Calculations on C2/c Bi₂Se₃O₁₀ (100) covered by P4̄2₁m BaSe₃ (101) with r2SCAN+rVV10 with HSE06 band edges yield a VBO (film − the substrate) of 3.85 eV.

Calculations on I4₁/a HfGeO₄ (112) covered by P4̄m2 CdZnTe₂ (100) [zincblende (110)] with r2SCAN+rVV10 with HSE06 band edges yield a VBO (film − the substrate) of 2.52 eV and a CBO (film − the substrate) of -2.20 eV.

With r2SCAN+rVV10 with HSE06 band edges, we obtain for F-43m SiC(110) on F-43m ScNiBi(110) a VBO (film − the substrate) of -1.84 eV and a CBO (film − the substrate) of 0.18 eV.

Calculations on P1̄ HfZrO₄ (110) [baddeleyite (110)] covered by P4₂/mnm MgF₂ (101) with r2SCAN+rVV10 with HSE06 band edges yield a VBO (film − the substrate) of -2.71 eV and a CBO (film − the substrate) of 1.56 eV.